According to HISS, an O vacancy–SH complex near the amorphous SiO2/amorphous InGaZnO4 interface (model 2) (d_int = 1.2 Å (in a-InGaZnO4, from interface #1)) (remark: one site in one model; the passivant doesn't stay bonded at the defect; includes a wider rearrangement of the stack; not checked against measurements) has a binding energy (positive if bound) relative to a free SH radical (charge +1 before and after) of 5.02 eV and a binding energy (positive if bound) relative to a free SH radical (Fermi level at the CBM of amorphous InGaZnO4) of 4.13 eV.
At the HSE06 hybrid DFT level, a Si dangling bond (backed by three Si) with added SH near the interface of HfO2 on Si(001) (depth 0.6 Å in the Si, upper (001) face against HfO2, interface 1) (remark: one site in one model; the site was built around H, so may be tight; a lower structure may be missing; not checked against measurements) shows a binding energy (positive if bound) relative to a free SH radical (charge 0 before and after) of 2.13 eV, a binding energy (positive if bound) relative to a free SH radical (Fermi level at mid-gap of Si) of 2.13 eV and a binding energy (positive if bound) relative to a free SH radical (Fermi level at the CBM of Si) of 1.86 eV.
At the HSE06 hybrid DFT level, a Si dangling bond (backed by two N and one O) with added SH near the interface of Si4O5N2 on Si(001) (d_int = 1.9 Å (in a-Si4O5N2, from interface #1)) (remark: one site in one model; the site was built around H, so may be tight; a lower structure may be missing; not checked against measurements) shows a binding energy (positive if bound) relative to a free SH radical (charge 0 before and after) of 3.38 eV, a binding energy (positive if bound) relative to a free SH radical (Fermi level at the VBM of Si) of 2.25 eV, a binding energy (positive if bound) relative to a free SH radical (Fermi level at mid-gap of Si) of 2.81 eV and a binding energy (positive if bound) relative to a free SH radical (Fermi level at the CBM of Si) of 3.37 eV.
At the HSE06 hybrid DFT level, a Si dangling bond (backed by three Si, a model of the Pb1 centre) with added SH near the interface of SiO2 on (001)-oriented Si (distance from interface 2 into the Si: 0.7 Å) (remark: one site in one model; the site was built around H, so may be tight; a lower structure may be missing; not checked against measurements) shows a binding energy (positive if bound) relative to a free SH radical (charge 0 before and after) of 2.68 eV, a binding energy (positive if bound) relative to a free SH radical (Fermi level at the VBM of Si) of 2.68 eV, a binding energy (positive if bound) relative to a free SH radical (Fermi level at mid-gap of Si) of 2.68 eV and a binding energy (positive if bound) relative to a free SH radical (Fermi level at the CBM of Si) of 2.51 eV.
At the HISS level, an O vacancy with extra SH, near the a-HfO2/a-In2O3 interface (d_int = 0.6 Å (in a-In2O3, from interface #1)) (remark: one site in one model; the passivant doesn't stay bonded at the defect; not checked against measurements) shows a binding energy (positive if bound) relative to a free SH radical (charge +1 before and after) of 3.38 eV and a binding energy (positive if bound) relative to a free SH radical (Fermi level at the CBM of amorphous In2O3) of 2.87 eV.
According to HSE06 hybrid DFT, an O vacancy with extra SH, near the a-Al2O3/a-InGaZnO4 interface (d_int = 0.2 Å (in a-InGaZnO4, from interface #1)) (remark: one site in one model; a lower structure may be missing; the passivant doesn't stay bonded at the defect; not checked against measurements) has a binding energy (positive if bound) relative to a free SH radical (charge +2 before and after) of 1.12 eV, a binding energy (positive if bound) relative to a free SH radical (Fermi level at the VBM of amorphous InGaZnO4) of 4.48 eV, a binding energy (positive if bound) relative to a free SH radical (Fermi level at mid-gap of amorphous InGaZnO4) of 2.42 eV and a binding energy (positive if bound) relative to a free SH radical (Fermi level at the CBM of amorphous InGaZnO4) of 2.38 eV.